- gallium sulfide (GaS), freestanding sheet, in-plane strain: +4.5%, biaxial: LAK electron affinity 4.2 eV